DFT results

| Crystal | Space group | Functional | Remark | net magnetization [μB per atom] |
|---|---|---|---|---|
| Hf2AlB2 | P-6m2 | r²SCAN | - | 0.0 |
| Y4Nb3VO16 | P-4 | r2SCAN+rVV10 | - | 0.0 |
| cubic Ti2RuRh | Fm-3m | r²SCAN | - | 0.0 |
| hexagonal Ba3ReN3 | P63/m | r2SCAN+rVV10 | - | 0.0 |
| orthorhombic molybdenum nickel boride (Mo2NiB2) | Immm | r²SCAN | - | 0.0 |
| Cs2NaCrCl6 | Fm-3m | r2SCAN+rVV10 | - | 0.0 |
| tetragonal NaLi2CaF5 | P4/mmm | r²SCAN | - | 0.0 |
| tetragonal K3AuS3 | P42/mnm | r2SCAN+rVV10 | - | 0.0 |
| rhombohedral Sc2OS | R-3m | r²SCAN | - | 0.0 |
| orthorhombic BiIO4 | C2221 | r2SCAN+rVV10 | - | 0.0 |
| orthorhombic NaAlSiO4 | Pna21 | r2SCAN+rVV10 | - | 0.0 |
| Mg2Pt | Pnma | r²SCAN | - | 0.0 |
| NaPbSCl | P4/mmm | r²SCAN | - | 0.0 |
| monoclinic Rb2SiTe4 | C2/m | r2SCAN+rVV10 | - | 0.0 |
| tetragonal CaIn2Pb | P4/mmm | r²SCAN | - | 0.0 |
| hexagonal Bi2Ti2PoS4 | P-6m2 | r2SCAN+D4 | - | 0.0 |
| rhombohedral La2ZnAl3 | R-3m | r2SCAN+rVV10 | - | 0.0 |
| B2 muriate of potash | - | r2SCAN+rVV10 | - | 0.0 |
| ellisite (Tl3AsS3) | - | r²SCAN | - | 0.0 |
| trigonal Lu2CI2 | P-3m1 | r2SCAN+D4 | - | 0.0 |
| monoclinic Ba3Pt2Bi3 | Cm | r²SCAN | - | 0.0 |
| hexagonal Ra2Pt | P63mc | r²SCAN | - | 0.0 |
| β-stannous sulfide | - | vdW-DF-cx | - | 0.0 |
| trigonal Li2SrMg2Pt | P-3m1 | GGA-PBEsol | - | 0.0 |
| rhombohedral Mg3MoO6 | R3 | BEEF-vdW | - | 0.0 |
| tetragonal Hg2GeSe4 | I-4 | r²SCAN | - | 0.0 |
| rhombohedral LaAuO2 | R-3m | r²SCAN | - | 0.0 |
| tetragonal MoZnGa4 | I4/mmm | r²SCAN | - | 0.0 |
| orthorhombic CsCu3NiTe3 | Pmm2 | r2SCAN+rVV10 | the magnetic order is undecided | 0.1 |
| rhombohedral Pd2Be11 | R3m | r²SCAN | - | 0.0 |
| hexagonal SnF | P6/mmm | vdW-DF-cx | - | 0.0 |
| trigonal Na2CoTe2F | P-3m1 | r2SCAN+rVV10 | - | 0.0 |